* P6_3/mmc BN(0001) with a P4_2/mnm TiO2(110) overlayer: r2SCAN+rVV10 work of separation 0.31 J m-2, shortest distance across the interface 2.88 angstrom, interface dipole Δ 0.02 eV
* I4/mcm Mo5Si3(110) with a R-3m PdCoO2(0001) overlayer: r2SCAN+rVV10 work of separation 5.44 J m-2, shortest distance across the interface 2.42 angstrom, V_CPD 0.05 eV
* I23 Bi12SiO20(100) with an I4_1/a CaWO4(001) overlayer: r2SCAN+rVV10 work of separation 0.76 J m-2, shortest distance across the interface 2.21 angstrom, interface dipole Δ 1.15 eV
* Pnma SrZrO3(001) with a P2_13 PtAl(110) overlayer: r2SCAN+rVV10 (remark: this method failed a lab check: work of separation) work of separation 1.97 J m-2
* P2_13 RuSi(100) with a Fm-3m HoAs(100) overlayer: r2SCAN+rVV10 (remark: this method failed a lab check: work of separation) work of separation 2.01 J m-2
* Fm-3m GeTe(100) with a P6_3/mmc PtSb(10-10) overlayer: r2SCAN+rVV10 (remark: this method failed a lab check: work of separation) work of separation 0.55 J m-2
* Im-3m Na(110) with a P6/mmm LaGa2(10-11) overlayer: r2SCAN+rVV10 work of separation 0.92 J m-2, shortest distance across the interface 3.03 angstrom, V_CPD 0.76 eV
* I-4 Ni3P(110) with a Pm-3m TmIn3(100) overlayer: r2SCAN+rVV10 work of separation 2.48 J m-2, shortest distance across the interface 2.53 angstrom, V_CPD -1.30 eV
* Pnma PtSi(011) with a P-62m Pd2Ge(10-10) overlayer: r2SCAN+rVV10 work of separation 2.58 J m-2, shortest distance across the interface 2.30 angstrom, V_CPD -0.31 eV
* I4/mcm CuAl2(110) on P63/mmc WS2(0001): r2SCAN+rVV10 (remark: this method failed a lab check: work of separation) work of separation 0.46 J m-2
* P6/mmm NbAu2(11-20) with a Pm-3m LaCd(110) overlayer: r2SCAN+rVV10 work of separation 3.02 J m-2, shortest distance across the interface 2.83 angstrom, V_CPD -1.84 eV
* P6_3mc CdSe(10-10) with an I4_1/amd MoB(001) overlayer: r2SCAN+rVV10 (remark: this method failed a lab check: work of separation) work of separation 0.95 J m-2
* P2/c InNbO4(010) with a Cmcm MgTi2O5(110) overlayer: r2SCAN+rVV10 work of separation 1.34 J m-2, shortest distance across the interface 2.04 angstrom, interface dipole Δ -0.02 eV
* Pm-3m CsCl(100) on C2/c Y2SiO5(10-1): r2SCAN+rVV10 work of separation 0.74 J m-2, shortest distance across the interface 2.66 angstrom, interface dipole Δ 0.67 eV
* C2/m As2Te3(100) with a P6_3mc GaN(10-10) overlayer: r2SCAN+rVV10 work of separation 0.38 J m-2, shortest distance across the interface 2.36 angstrom, interface dipole Δ 0.80 eV
* R-3c AlF3(10-14) with a C2/c Cu6Sn5(100) overlayer: r2SCAN+rVV10 (remark: this method failed a lab check: work of separation) work of separation 0.30 J m-2